DFT results

V3Mo2B6 (space group Cmmm) by the RPA on the bulk modulus (on r2SCAN's orbitals) -> B<sub>RPA</sub> 291 GPa